Q: What does TASK give for a Ga vacancy near the interface between Al2O3 and As-terminated In0.5Ga0.5As(001) (5.4 Å into the In0.5Ga0.5As from interface 1, the upper As-terminated (001) face of In0.5Ga0.5As against Al2O3, site bonded to 4 As) (remark: one site in one model; the defect moves or rebonds away from this site; the same calculation in HSE06 missed its lab check)?
A: The (+1/-3) charge transition level above the VBM of In0.5Ga0.5As is 0.44 eV.

Q: What does HISS give for an As vacancy near the interface of pseudomorphic In0.5Al0.5As on In0.5Ga0.5As(001) (in the In0.5Al0.5As, 8.1 Å away from interface 2, site bonded to 2 aluminum and 2 indium atoms) (remark: one site in one model; one charge is only metastable; includes a wider rearrangement of the stack; the same calculation in HSE06 missed its lab check)?
A: The (-1/-2) charge transition level above the VBM of In0.5Ga0.5As is 1.48 eV.

Task: estimate the HSE06 result for P on In's site near the interface of pseudomorphic In0.5Ga0.5As on InP(001) (3.8 Å into the InP from interface 1, at a site bonded to 4 P) (remark: one site in one model; this method missed its lab check).
Answer: (+2/+1) charge transition level above the VBM of In0.5Ga0.5As 0.43 eV, E_C − E_t (+2/+1, In0.5Ga0.5As) 0.08 eV, (+2/+1) charge transition level above the VBM of InP 0.89 eV and E_C − E_t (+2/+1, InP) 0.43 eV